[DFT-PBEsol] FeZnSn2O6 (R3), neutral Fe-site vacancy, 40-atom supercell: near-Fermi-level density of states (DOS, window half-width ≈ 0.4 eV) = 0.255 states/eV per atom, spin polarization near EF = -97.81 %, net μ_spin per cell = 14.03 μ_B, largest on-site spin moment = 3.714 μ_B
[MS-PBEl] Pd, substitutional Hf, 1 out of 27: near-Fermi-level density of states (DOS, window half-width ≈ 0.4 eV) = 1.398 states/eV per atom